Calculated properties

interstitial O atom in the vicinity of the a-Al2O3/a-InGaZnO4 interface, 6.0 Å into amorphous InGaZnO4 from interface 2, bonded to 2 O at charge +2 and to 1 Ga + 3 In + 1 Zn at charge -2 / TASK (remark: one site in one model; a metastable level in HSE06; the glass itself may hold the carrier; the defect moves or rebonds away from this site; not converged with the cell's size; the same calculation in HSE06 missed its lab check) / transition level above valence band of amorphous InGaZnO4 (+1/0): 0.14 eV
substitutional C on an O site with added F near the amorphous SiO2/amorphous InGaZnO4 interface, within non-crystalline InGaZnO4, 1.7 Å from interface no. 1 / HISS (remark: one site in one model; a metastable level in HSE06; includes a wider rearrangement of the stack; the same calculation in HSE06 missed its lab check) / transition level above valence band of amorphous InGaZnO4 (+2/+1): 2.50 eV